Task: estimate the PBEsol result for Au₄Ag (110) [#12] (3.4 Å film).
Answer: surface energy per unit area 1.31 J m⁻²

Task: estimate the r²SCAN result for CoPtNi₂Al₂ (110) [#99] (4.0 Å film) (remark: doubtful).
Answer: surface energy per unit area 1.78 J m⁻²

Task: estimate the r2SCAN+D3(BJ) result for the (100) surface of Rh4Zn3Sb [I4/mmm] (8.6 Å film).
Answer: surface energy per unit area 1.99 J m⁻²

Task: estimate the PBEsol result for the (110) surface of Cs2NaFeCl6 double perovskite [Fm-3m] (14.5 Å film).
Answer: surface energy per unit area 0.20 J m⁻²